First-principles data

Within r2SCAN+SOC, orthorhombic V2AuS4 (space group Imm2, orthorhombic) (remark: doubtful: it includes the strain energy of another functional's geometry) is found to have a formation energy per atom of -0.90 eV per atom.
Within r²SCAN, cubic Ti2CrCo (space group Fm-3m, cubic) (remark: doubtful) is found to have a formation energy per atom of -0.12 eV per atom.
AgCu2MnSe4 (space group I-42m) was studied in SOGGA (remark: doubtful: it includes the strain energy of another functional's geometry), where its formation energy per atom equals -0.11 eV per atom.
tetragonal Pt5PdZn4 (space group P4/mmm, tetragonal) was studied in r²SCAN, where its formation energy per atom equals -0.52 eV per atom.
orthorhombic MgSi2O5 (space group Cmcm, orthorhombic) was studied in MS0 (remark: doubtful: it includes the strain energy of another functional's geometry), where its formation energy per atom equals -2.74 eV per atom.
Within HSE06, monoclinic MnCo2Bi3S6 (space group C2/m, monoclinic) (remark: doubtful) is found to have a formation energy per atom of -0.43 eV per atom.
Within optPBE-vdW, monoclinic In5GaSe3S3 (space group Cm, monoclinic) (remark: doubtful: it includes the strain energy of another functional's geometry) is found to have a formation energy per atom of -0.56 eV per atom.
Within PBEsol, CaAu2Al (space group P63/mmc) is found to have a formation energy per atom of -0.68 eV per atom.
monoclinic ordered CaZn0.5Cd0.5As (space group P2/m, monoclinic) was studied in PBEsol+D3 (remark: doubtful: it includes the strain energy of another functional's geometry), where its formation energy per atom equals -0.73 eV per atom.
monoclinic Ca4HfPtO8 (space group P2/m, monoclinic) was studied in PBEsol, where its formation energy per atom equals -2.69 eV per atom.
Within SevenNet-l3i5 (machine-learned potential), triclinic CsLiCdO2 (space group P-1, triclinic) is found to have a formation energy per atom of -1.31 eV per atom.
Sr3Cu2In4 (space group C2/m) was studied in HSE06 (remark: doubtful: it includes the strain energy of another functional's geometry), where its formation energy per atom equals -0.36 eV per atom.